gas-phase reaction ScCl2(OH) → ScCl2 + OH; a collision-limit estimate on ωB97M-V//PBE0-D3(BJ) (remark: not checked against measurements); log10 of an upper bound on the high-pressure rate constant in s⁻¹ (200 °C) -40.9; log10 of an upper bound on the high-pressure rate constant in s⁻¹ (300 °C) -30.7; log10 of an upper bound on the high-pressure rate constant in s⁻¹ (400 °C) -23.6
gas-phase reaction SeHEt → SeH + Et; a collision-limit estimate on PBE0-D3(BJ) (remark: not checked against measurements); log10 of an upper bound on the high-pressure rate constant in s⁻¹ (200 °C) -10.3; log10 of an upper bound on the high-pressure rate constant in s⁻¹ (300 °C) -5.3; log10 of an upper bound on the high-pressure rate constant in s⁻¹ (400 °C) -1.9
gas-phase reaction Sr(guan)2 → Sr(guan) + guan, guan: N,N'-diisopropyl-2-dimethylamidoguanidinato; a collision-limit estimate on ωB97M-V//PBE0-D3(BJ) (remark: not checked against measurements); log10 of an upper bound on the high-pressure rate constant in s⁻¹ (200 °C) -23.3; log10 of an upper bound on the high-pressure rate constant in s⁻¹ (300 °C) -15.4; log10 of an upper bound on the high-pressure rate constant in s⁻¹ (400 °C) -9.9
gas-phase reaction ScCp2(OH) → ScCp2 + OH; a collision-limit estimate on ωB97M-V//PBE0-D3(BJ) (remark: not checked against measurements); log10 of an upper bound on the high-pressure rate constant in s⁻¹ (200 °C) -35.1; log10 of an upper bound on the high-pressure rate constant in s⁻¹ (300 °C) -25.9; log10 of an upper bound on the high-pressure rate constant in s⁻¹ (400 °C) -19.5
gas-phase reaction [GaH2(OtBu)]2 → 2 GaH2(OtBu); a collision-limit estimate on ωB97M-V//PBE0-D3(BJ) (remark: not checked against measurements); log10 of an upper bound on the high-pressure rate constant in s⁻¹ (200 °C) -1.5; log10 of an upper bound on the high-pressure rate constant in s⁻¹ (300 °C) 2.4; log10 of an upper bound on the high-pressure rate constant in s⁻¹ (400 °C) 5.1
gas-phase reaction Ni(C2H4)(CO)3 → Ni(CO)3 + C2H4; a collision-limit estimate on ωB97M-V//PBE0-D3(BJ) (remark: not checked against measurements); log10 of an upper bound on the high-pressure rate constant in s⁻¹ (200 °C) 10.8; log10 of an upper bound on the high-pressure rate constant in s⁻¹ (300 °C) 11.9; log10 of an upper bound on the high-pressure rate constant in s⁻¹ (400 °C) 12.8
the gas-phase reaction TaO(NMe2)3 → TaO(NMe2)2 + NMe2; a collision-limit estimate on r²SCAN-D4//PBE0-D3(BJ) (remark: not checked against measurements); log10 of an upper bound on the high-pressure rate constant in s⁻¹ (200 °C) -19.2; log10 of an upper bound on the high-pressure rate constant in s⁻¹ (300 °C) -12.4; log10 of an upper bound on the high-pressure rate constant in s⁻¹ (400 °C) -7.6
gas-phase reaction CoCp(chd) → CoCp + chd, chd: 1,3-cyclohexadiene; a collision-limit estimate on r²SCAN-D4//PBE0-D3(BJ) (remark: not checked against measurements); log10 of an upper bound on the high-pressure rate constant in s⁻¹ (200 °C) -14.4; log10 of an upper bound on the high-pressure rate constant in s⁻¹ (300 °C) -8.4; log10 of an upper bound on the high-pressure rate constant in s⁻¹ (400 °C) -4.2